First-principles data

With GGA-PBEsol, we obtain for In4GaPAs4 in Imm2 an enthalpy of formation of -0.21 eV/atom.

With GGA-PBEsol, we obtain for Pd<sub>5</sub>Co<sub>2</sub>Sn in I4/mmm, tetragonal an enthalpy of formation of -0.19 eV/atom.